{"formula": "InGa5P5As", "sg": "Cm", "case": "neutral As_i defect, 36-atom simulation cell", "xc": "r²SCAN", "maximum host-atom displacement Δr_max [Å]": 0.639}
{"formula": "Au3Ag(11-20) surface", "sg": "P-6m2", "case": "t_film = 8.6 Å", "xc": "r²SCAN", "electronic density of states near the Fermi level (within about 0.2 eV) [states/eV per atom]": 0.308}
{"formula": "Y21Se12Cl2", "sg": "P-3", "case": "far configuration", "xc": "r²SCAN+rVV10", "electronic density of states near the Fermi level (within about 0.4 eV) [states/eV per atom]": 0.660, "E(pair) − E(isolated defects) [eV]": 0.013}
{"formula": "scheelite-type BaWO4", "sg": "I41/a", "case": "Mg substituting for W, 12.5% Mg", "xc": "HISS", "remark": "doubtful", "calculated width of the largest electronic gap close to E_F [eV]": 4.372}